Computed values

Formula; Symmetry; Method; Calculated band gap [eV]
Li2BaGeO4; I-42m, tetragonal; DD-r2SCANH; 7.14